First-principles data

* Tc<sub>2</sub>Al intermetallic (#139), uniaxial strain ∥ [001]: -1.5%: r²SCAN lowest optical phonon at the zone centre (negative if imaginary) 272.7 cm⁻¹
* Cd3Al (P-6m2): PET-OMat-S (machine-learned potential) lowest optical phonon at the zone centre (negative if imaginary) 17.15 cm⁻¹
* TiAgAl<sub>2</sub> intermetallic (#123): PET-OMat-S (machine-learned potential) lowest optical phonon at the zone centre (negative if imaginary) 139.1 cm⁻¹
* AlGa<sub>3</sub>Sb<sub>3</sub>As (#8): GGA-PBEsol lowest optical phonon at the zone centre (negative if imaginary) 43.53 cm⁻¹
* CaZnO2 (P-4m2): rigid-ion Morse (force field) lowest optical phonon at the zone centre (negative if imaginary) 73.24 cm⁻¹
* ordered In<sub>0.5</sub>Ga<sub>0.5</sub>P (#156), +1.6% (0001) biaxial strain: GGA-PBEsol (remark: doubtful: the pseudopotential, basis or grid may have caused an error) lowest optical phonon at the zone centre (negative if imaginary) 60.06 cm⁻¹
* MgAg<sub>2</sub> intermetallic (#71), uniaxial strain ∥ [001]: -1.5%: r²SCAN lowest optical phonon at the zone centre (negative if imaginary) 103.9 cm⁻¹
* PbGeCO (#160): SevenNet-0 (machine-learned potential) lowest optical phonon at the zone centre (negative if imaginary) 67.90 cm⁻¹
* SiGe (R-3m): PET-OMat-S (machine-learned potential) lowest optical phonon at the zone centre (negative if imaginary) 81.56 cm⁻¹
* Cs2AgMnF6 (Fm-3m): MACE-MPA-0 (machine-learned potential) lowest optical phonon at the zone centre (negative if imaginary) -274.3 cm⁻¹
* CoAl<sub>4</sub> intermetallic (#166): SevenNet-0 (machine-learned potential) lowest optical phonon at the zone centre (negative if imaginary) 53.95 cm⁻¹
* Y<sub>4</sub>As<sub>2</sub>Te<sub>3</sub> (#187): PET-MAD-S 1.6+D3(BJ) (machine-learned potential) lowest optical phonon at the zone centre (negative if imaginary) -55.29 cm⁻¹
* Mg<sub>4</sub>S<sub>2</sub>SeTe (#156): GGA-PBEsol lowest optical phonon at the zone centre (negative if imaginary) 34.40 cm⁻¹
* Th3Si2 (P4/mbm), -2% biaxial strain in the (100) plane: SevenNet-l3i5 (machine-learned potential) lowest optical phonon at the zone centre (negative if imaginary) 55.72 cm⁻¹
* ordered Sn<sub>0.5</sub>Si<sub>0.5</sub>C (#115), +1% (100) biaxial strain: GGA-PBEsol lowest optical phonon at the zone centre (negative if imaginary) 228.6 cm⁻¹, mean electronic relative permittivity 8.605, long-wavelength refractive index (mean over directions) 2.933
* Ba<sub>2</sub>LaPO<sub>6</sub> (#225): SevenNet-0 (machine-learned potential) lowest optical phonon at the zone centre (negative if imaginary) 104.7 cm⁻¹
* NaGa<sub>4</sub> intermetallic (#139): MACE-MPA-0 (machine-learned potential) lowest optical phonon at the zone centre (negative if imaginary) 36.52 cm⁻¹
* LaZrNO<sub>2</sub> (#51): GGA-PBEsol lowest optical phonon at the zone centre (negative if imaginary) -238.5 cm⁻¹
* Ti<sub>2</sub>SiO<sub>2</sub> (#119): LDA lowest optical phonon at the zone centre (negative if imaginary) -76.36 cm⁻¹
* InAlO3, sheet: GGA-PBEsol lowest optical phonon at the zone centre (negative if imaginary) -35.93 cm⁻¹
* TiW<sub>2</sub>NbCo<sub>8</sub> intermetallic (#156): SevenNet-l3i5 (machine-learned potential) lowest optical phonon at the zone centre (negative if imaginary) 36.13 cm⁻¹
* nickel orthotellurate (Ni<sub>3</sub>TeO<sub>6</sub>) (#146): GGA-PBEsol (remark: not the ground state) lowest optical phonon at the zone centre (negative if imaginary) 160.1 cm⁻¹
* InSbNAs (#156): GGA-PBEsol lowest optical phonon at the zone centre (negative if imaginary) 68.48 cm⁻¹
* ScTlSe2 (R-3m), -3.6% uniaxial strain along [0001]: r²SCAN lowest optical phonon at the zone centre (negative if imaginary) 52.32 cm⁻¹
* nickel monosilicide (NiSi) (#59), uniaxial strain ∥ [100]: -1.5%: LDA lowest optical phonon at the zone centre (negative if imaginary) 178.9 cm⁻¹
* Al2SeS, sheet: PET-OMAD-S (machine-learned potential) lowest optical phonon at the zone centre (negative if imaginary) 62.60 cm⁻¹
* CuVS<sub>2</sub> (copper vanadium sulfide) (#164): MACE-MPA-0 (machine-learned potential) (remark: not the ground state) lowest optical phonon at the zone centre (negative if imaginary) 26.06 cm⁻¹
* lithium zinc phosphide (LiZnP) (#216), uniaxial strain ∥ [001]: -0.5%: GGA-PBEsol lowest optical phonon at the zone centre (negative if imaginary) 239.4 cm⁻¹, mean electronic relative permittivity 9.982, long-wavelength refractive index (mean over directions) 3.159
* cubic tungstic oxide, uniaxial strain ∥ [111]: +1.5%: PET-MAD-S 1.6 (machine-learned potential) lowest optical phonon at the zone centre (negative if imaginary) -253.7 cm⁻¹
* Ru<sub>3</sub>PtNi<sub>3</sub>Ge<sub>4</sub> (ruthenium platinum nickel germanide) (#156): MACE-MPA-0 (machine-learned potential) lowest optical phonon at the zone centre (negative if imaginary) 48.77 cm⁻¹
* NaCa<sub>2</sub>LaTi<sub>4</sub>O<sub>12</sub> (#111): GGA-PBE lowest optical phonon at the zone centre (negative if imaginary) -153.4 cm⁻¹
* ordered Sc<sub>0.625</sub>Al<sub>0.375</sub>N (#156): PET-MAD-S 1.6 (machine-learned potential) lowest optical phonon at the zone centre (negative if imaginary) 120.7 cm⁻¹